Computed values

amorphous oxide of Ga and Zn in the atomic ratio 1:1, Zn atom (bonded to 4 O; 3.20 Å from the defect) at an O vacancy with one H 2.2 Å away (charge -1; as H on metal; the missing O was bonded to 2 Ga and 2 Zn; the metals nearest to the vacant site are Ga at 1.4 Å, Ga at 1.6 Å, Zn at 2.1 Å, Zn at 2.6 Å and Zn at 2.7 Å) by LAK on r2SCAN geometries (remark: such values missed their lab check; a learned potential made the glass; metals trap two of the electrons) => ⁶⁷Zn quadrupolar coupling constant C_Q -12.7 MHz
SnAg<sub>3</sub> (Pmmn), D0a structure, axes b < c < a, in shear on (010) along [001], other stresses relaxed by RPBE => true shear stress at a shear strain of 1.4% 0.34 GPa, true shear stress at a shear strain of 3.5% 0.81 GPa, true shear stress at a shear strain of 7% 1.41 GPa, true shear stress at a shear strain of 8.8% 1.60 GPa, true shear stress at a shear strain of 9.6% 1.66 GPa, true shear stress at a shear strain of 10.5% 1.68 GPa
an extra C atom in amorphous TaC, in one cell, at the highest saddle of the easiest endless path, with nearby atoms Ta 2.03, Ta 2.04, Ta 2.05, C 2.06, Ta 2.15 Å away, without zero-point energy by r²SCAN (remark: not checked against measurements; exchange with the host's own atoms wasn't searched, and may be easier; for H in metallic glasses such barriers are mostly above the measured ones; a learned potential made the glass) => permeation barrier per C atom with respect to diamond 2.86 eV, activation barrier for diffusion 2.97 eV
4H-SiC, defect pair of silicon-site aluminum and a silicon antisite on the carbon site, on the quasi-cubic site of C and the quasi-cubic site of Si, net spin 0 μB at charge +1 and 1 μB at charge 0 by HISS (remark: such values missed their lab check) => PL FWHM (0 K, electron capture, initial charge +1) 0.39 eV
O_i defect in amorphous In-Ga-Zn oxide, cation ratio In:Ga:Zn = 3:2:1, mean over sites, Fermi level at the conduction band minimum, against ½O2 by r²SCAN (remark: a learned potential made the glass; not checked against measurements, and a related check on crystals missed) => formation energy of the defect in the -2 charge state -0.68 eV
a 6-atom Ni cluster on monolayer MoTe2, lowest form found, unreacted with the surface by r2SCAN+rVV10 (remark: this method missed its lab check; an atom lies within the surface; rests on an intact structure that is metastable against reacting with the surface) => formation energy per atom with respect to bulk metal 1.53 eV, average energy per atom needed to remove all atoms of the cluster from the surface to vacuum as free atoms 3.32 eV, fragmentation energy, N → 4 + 2 atoms, both fragments adsorbed -2.18 eV, fragmentation energy, N → 3 + 3 atoms, both fragments adsorbed -2.54 eV
an O vacancy with 2 N in place of 2 O beside it near the interface of monoclinic HfO2(001) on amorphous SiO2, 0.7 Å into the monoclinic HfO2 from interface 1 by TASK (remark: one site in one model; a metastable level in HSE06; involves a charge at which two N have bonded as N2 or its anion; the defect moves or rebonds away from this site; a nearby site is lower; a lower state of another sort isn't counted; the same calculation in HSE06 missed its lab check) => ε(+4/+3) − E<sub>VBM</sub> (monoclinic HfO<sub>2</sub>) 0.56 eV
a-InGaZnO (In:Ga:Zn = 1:3:6), 15 O atoms (those within 4 Å of the defect) at an O vacancy (charge +2; the missing O was bonded to 1 Ga and 3 Zn; nearest metals Zn at 2.2 Å, Ga at 2.3 Å, Zn at 2.5 Å, Zn at 2.6 Å and Ga at 3.1 Å) by r²SCAN (remark: not checked against measurements; a learned potential made the glass; includes a lasting rearrangement of the glass; without the cell's charged background, about 0.2 eV higher per unit of positive charge) => average initial-state O 1s core-level binding energy shift relative to the same atoms in the defect-free structure 0.03 eV
bare θ-TaN(0001), ending in Ta, O atom (bonded to 3 Ta of the surface) of reacted HCOOH (split into CH2O (on Ta) and O (on Ta)), coverage 1.12 per nm² by RPBE ΔSCF on r2SCAN+rVV10 geometries (remark: not checked against measurements; the surface is metastable, as it has a lower form; other products may be lower) => O 1s BE shift (after adding the work function of the surface without adsorbates, reference: O attached to C in HCOOH vapor) -3.36 eV
amorphous InGaZnO<sub>4</sub> capped with amorphous HfO<sub>2</sub>, O vacancy (charge 0; 6.3 Å into the amorphous InGaZnO4 from the interface; nearest its centre are Ga at 1.5 Å, In at 1.9 Å and O at 2.6 Å) in a stack by PBEsol on HSE06 geometries (remark: atoms' shifts narrowly missed their lab check; one small model of the interface; includes a wider rearrangement of the stack) => change in O 1s binding energy on introducing the defect (initial-state model, single atom, lower in value of 2 kinds of site 3.0 Å from the defect centre) -0.18 eV, defect-induced O 1s core-level binding energy shift (initial-state approximation, single atom at 3.0 Å from the defect centre, higher-valued of 2 groups there) 0.02 eV, defect-induced O 1s BE shift in the initial-state approximation (one atom, 3.1 Å from the defect center) 0.27 eV, change in O 1s binding energy on introducing the defect (initial-state model, single atom, lower in value of 2 kinds of site 3.2 Å from the defect centre) -0.20 eV, defect-induced O 1s core-level binding energy shift (initial-state approximation, single atom at 3.2 Å from the defect centre, higher-valued of 2 groups there) -0.12 eV, defect-induced Ga 2p BE shift in the initial-state approximation (one atom, 3.3 Å from the defect center) 0.15 eV
monolayer GaSe-type AlSe on a polar monolayer of CuInP2Se6, √3×√3 on 1×1 cells, rotated by 30°, the polar layer strained to fit, as the polar layer's dipole switches from away from GaSe-type AlSe to toward it by rev-vdW-DF2 (remark: not checked against measurements) => change in the vacuum electrostatic potential offset V<sub>top</sub> − V<sub>bottom</sub> 0.571 V, change in the mean electrostatic potential at GaSe-type AlSe's atoms relative to the polar layer's 0.260 V
α-cristobalite SiO<sub>2</sub>(101) with a single-silanol density of 4.9 nm⁻², band of the O-H stretch of weakly hydrogen-bonded OH bonded to Si (3 modes per cell) at the reacting site after the step O-SiMe3* + WF6 → O-WF5* + SiMe3F (earlier: SiMe3(NMe2) binds at O-H and loses NMe2 as HNMe2), 1.6 nm² cell by r2SCAN+rVV10 (remark: such values missed their lab check in r2SCAN+rVV10; the product may have lower forms) => harmonic wavenumber of the lowest mode in the band 3748 1/cm, highest harmonic frequency in the band 3757 1/cm
ferroelectric LiNbO3 (R3c), K on Li's site by DD-RSH-CAM (remark: a less sure level; the carriers may be the host's own; a charge may not be stable) => (4+/0) thermodynamic transition level above the valence band edge 2.09 eV, (4+/0) thermodynamic transition level below the conduction band edge 4.10 eV
amorphous oxide of Ga and Zn in the atomic ratio 2:1, O atom (bonded to 2 Ga and 1 Zn at 1.81 to 1.98 Å), defect-free, quenched sample 7 by r²SCAN (remark: such values missed their lab check; a learned potential made the glass) => ¹⁷O quadrupole coupling C_Q (eQV_zz/h) 5.42 MHz, quadrupolar asymmetry parameter η<sub>Q</sub> 0.34
amorphous In-Zn oxide (In:Zn = 5:1), In atom (neighbours O at 2.05, 2.18, 2.18, 2.18 and 2.41 Å; nearest metal Zn at 3.18 Å; 6.72 Å from the defect) at an O vacancy holding one H (charge 0; as H on metal; the missing O was bonded to 3 In; nearest metals In at 2.1 Å, In at 2.1 Å, In at 2.2 Å, In at 3.1 Å and Zn at 3.5 Å) by HSE06 on r2SCAN geometries (remark: not checked against measurements; a learned potential made the glass; the structure isn't a minimum in HSE06; it may ionize in a larger cell; this method's Ga and In couplings were 30 to 70% too small in two measured radicals; the isotropic part lacks core polarization; this form is never the stable one in HSE06) => ¹¹⁵In Fermi contact hyperfine coupling 138 MHz, weakest principal hyperfine coupling to the indium-115 nucleus 135 MHz, principal value of A(¹¹⁵In) with the second-largest magnitude 135 MHz, principal ¹¹⁵In hyperfine coupling constant of greatest magnitude 142 MHz
MoBr* + * → Mo* + Br* on Mo(111), with * a surface site by harmonic transition-state theory on r2SCAN+rVV10//rev-vdW-DF2 (remark: the same calculation in rev-vdW-DF2 missed its lab check on barriers; only an estimate, as no saddle converged) => lg(k<sub>fwd</sub>/s⁻¹) at 200 °C 9.0, lg(k<sub>fwd</sub>/s⁻¹) at 300 °C 9.6, lg(k<sub>fwd</sub>/s⁻¹) at 400 °C 10.1, log10(k<sub>rev</sub>/s⁻¹) at 300 °C, per site at unit coverages 9.5